Calculated properties

Crystal & Space group & System & Method & Remark & γ_surf [J m-2] & experiment \\
\hline
(100)-oriented MoFeAl surface & I4mm, tetragonal & 5.7 Å thick layer & GGA-PBE & doubtful: it includes the strain energy of another functional's geometry & 2.84 & - \\
(001)-oriented CaBi₂ surface & Cmcm, orthorhombic & 6.8 Å thick layer & MACE-MPA-0 (machine-learned potential) & - & 0.50 & - \\
(112̄0)-oriented CdInAlO₄ surface & R3m, rhombohedral & 6.7 Å thick layer & SevenNet-0+D3(BJ) (machine-learned potential) & - & 0.98 & - \\
(112̄0)-oriented InGaAs₂ surface & P3m1, trigonal & 6.3 Å thick layer & PET-OMat-S (machine-learned potential) & - & 0.43 & - \\
RuNiSi4 & P4/mmm & (101) surface, 12.8 Å film & PW91 & doubtful: it includes the strain energy of another functional's geometry & 1.04 & - \\
(101)-oriented body-centered tetragonal indium surface & - & 11.1 Å thick layer & GGA-PBEsol & doubtful: it includes the strain energy of another functional's geometry & 0.41 & In (I4/mmm): mean surface energy 0.63 J/m² (generally measured just below melting point) \\
cubic K2SiF6 & Fm-3m & (110) surface, 11.4 Å film & r²SCAN+D4 & doubtful: it includes the strain energy of another functional's geometry & 0.28 & - \\
(110)-oriented LiAgCl₂ surface & P4/mmm, tetragonal & 10.7 Å thick layer & GGA-PBE & doubtful: it includes the strain energy of another functional's geometry & 0.03 & - \\
chalcopyrite CuGaSe2 & I-42d & (110) surface, 5.9 Å film & GGA-PBEsol & - & 0.40 & - \\
(110)-oriented ScInN₂ surface & P4/mmm, tetragonal & 9.1 Å thick layer & GGA-PBEsol & - & 1.05 & - \\
(0001)-oriented alpha-quartz silicon dioxide surface & P3₂21, trigonal & 9.1 Å thick layer & r²SCAN & doubtful: it includes the strain energy of another functional's geometry & 2.58 & SiO2 (quartz, P3121): mean surface energy 0.78 J/m² (powder) \\
monoclinic ZrO2 & P21/c & (010) surface, 10.5 Å film & CHGNet 0.3.0 (machine-learned potential) & - & 1.58 & ZrO2 (monoclinic, P21/c): mean surface energy 1.9 J/m² (surface enthalpy, derived from calorimetric data) \\
(001)-oriented chromium metal surface & Im3̄m, cubic & 4.2 Å thick layer & MACE-MPA-0 (machine-learned potential) & - & 3.21 & Cr (bcc, Im-3m): mean surface energy 2.2 J/m² \\
Cu3Ni & Pm-3m & (111) surface, 8.2 Å film & SevenNet-l3i5 (machine-learned potential) & - & 1.38 & - \\
(010)-oriented Ta₂MoCN₂ surface & Amm2, orthorhombic & 13.6 Å thick layer & GGA-PBEsol & - & 3.64 & - \\
(112̄0)-oriented BaTlSiH surface & P3m1, trigonal & 9.0 Å thick layer & GGA-PBEsol & - & 0.72 & - \\